CaI$_{4}$Tl$_{2}$(100) slab (space group C2/m), 6.5 Å thick layer / optB88-vdW / VBM depth below vacuum: 5.88 eV
YZr5N6 (space group C2/m), (010) surface, 4.9 Å film / DFT (r2SCAN) / computed E$_{g}$: 0.00 eV
AsB$_{6}$P$_{3}$Sb$_{2}$ (space group Cm), Sn substitutional on Sb (Sn$_{\mathrm{Sb}}$) (site 2 of 2), 1 in every 12 substituted / DFT (r2SCAN) / length of lattice vector a: 11.26 Å / cell length b: 3.381 Å / cell length c: 9.717 Å / average distance from the dopant site to its 4 nearest neighbors: 2.241 Å / ΔV$_{atom}$/V$_{atom}$: -0.087 %
C$_{3}$Nb$_{5}$Ti (space group R3), neutral Ti vacancy (V$_{\mathrm{Ti}}$), cell size N$_{atoms}$ = 36 / DFT-PBEsol / density of states N(E) averaged over approximately E$_{F}$ ± 0.4 eV: 0.631 states/eV per atom
AlGe$_{2}$LaTi(100) slab (space group I-4m2), 10.2 Å thick layer / DFT (LDA) / computed E$_{g}$: 0.00 eV
KLi2LuSb2(11-20) slab (space group P-3m1), 9.2 Å film / rMS-RPBEl / computed E$_{g}$: 0.98 eV
AuCuIn2Te4 (space group Fmm2) / hybrid DFT (HSE06) / computed E$_{g}$: 0.42 eV
Co$_{4}$GeSi$_{3}$ (space group Cm) / M06-SX / computed E$_{g}$: 0.00 eV
Al$_{4}$RhRu$_{3}$ (space group I4/mmm) / DFT (r2SCAN) / E$_{f}$: -0.86 eV per atom
C$_{3}$Ge$_{2}$Si$_{4}$Sn (space group Cm) / DFT (r2SCAN) / E$_{f}$: 0.29 eV per atom
CaSc2Zr3N6 (space group P-1) / DFT (r2SCAN) / length of lattice vector a: 3.243 Å / cell length b: 6.531 Å / cell length c: 7.274 Å
Ga$_{2}$LaZr$_{2}$ (space group I4/mmm), neutral Ga-on-Zr antisite (Ga$_{\mathrm{Zr}}$), cell size N$_{atoms}$ = 25 / hybrid DFT (HSE06) / density of states N(E) averaged over approximately E$_{F}$ ± 0.4 eV: 0.767 states/eV per atom
PdTa$_{3}$(100) slab (space group Cmmm), 6.9 Å thick layer / DFT (r2SCAN) / density of states N(E) averaged over approximately E$_{F}$ ± 0.2 eV: 1.081 states/eV per atom
Cd$_{8}$O$_{3}$S$_{2}$SeTe$_{2}$ (space group Pmm2) / DFT (r2SCAN) / average volume per atom: 23.8 Å^3/atom
IrPdSi (space group F-43m), neutral Pd vacancy (V$_{\mathrm{Pd}}$), cell size N$_{atoms}$ = 48 / hybrid DFT (HSE06) / density of states N(E) averaged over approximately E$_{F}$ ± 0.4 eV: 0.317 states/eV per atom
BCCa$_{2}$Ru$_{2}$ (space group P4mm) / hybrid DFT (HSE06) (remark: doubtful) / Poisson's ratio (Hill): 0.225
AgAuScY(110) slab (space group F-43m), 7.4 Å thick layer / HISS / computed E$_{g}$: 0.00 eV
In$_{3}$O$_{2}$Sr$_{7}$ (space group P2/m), neutral In vacancy (V$_{\mathrm{In}}$) (next to 12 Sr), 24-atom cell, μ$_{i}$ = μ$_{i}$(pure element) / MS0 (remark: doubtful: it includes the strain energy of another functional's geometry) / formation energy: 2.54 eV
AuBi$_{2}$Sb(10-10) slab (space group R-3m), 6.2 Å thick layer / DFT (r2SCAN) / ⟨d$_{NN}$⟩: 2.883 Å / slab thickness between the outermost nuclei: 7.016 Å / closest atom–atom distance: 2.793 Å
La$_{2}$NbO$_{8}$Ta (space group Cm) / DFT (r2SCAN) / average volume per atom: 13.7 Å^3/atom
CdPbS$_{4}$Sn$_{2}$ (space group Pm), two-dimensional structure, 1L / rVV10 (remark: doubtful) / conduction band minimum below the vacuum level: 3.25 eV
BaCo$_{2}$Ga$_{5}$(100) slab (space group Immm), 6.1 Å thick layer / r2SCAN+rVV10 / density of states N(E) averaged over approximately E$_{F}$ ± 0.2 eV: 0.568 states/eV per atom
MgS$_{3}$Zn$_{2}$ (space group Imm2) / WC (remark: doubtful: it includes the strain energy of another functional's geometry) / E$_{f}$: -1.02 eV per atom
HfN$_{5}$Ti$_{4}$ (space group I4/mmm), Bi substitutional on Hf (Bi$_{\mathrm{Hf}}$), 1 in every 5 substituted / r2SCAN+SOC / density of states N(E) averaged over approximately E$_{F}$ ± 0.4 eV: 0.419 states/eV per atom